First-principles data

r2SCAN+rVV10 run on bare Al(111), reaction AlMe2* → AlMe* + Me* (further dissociation; following AlMe3 → AlMe2* + Me*; the grafted Al is bonded to two Al of the surface), 1.10 nm² cell (remark: not checked against measurements) finished: energy of the products relative to the reactants = 0.17 eV
rev-vdW-DF2 run on clean Si0.25Ge0.75(001)-2×1, band of the torsion of BH2 bonded to Si (one mode per cell) at the reacting site after the step BH3(g) → BH2* + H* (at the two atoms of one dimer (bare Si and bare Si)), 2.5 nm² surface cell (remark: not checked against measurements; the product may have lower forms) finished: infrared intensity per cell for polarization perpendicular to the surface = 0.0 km/mol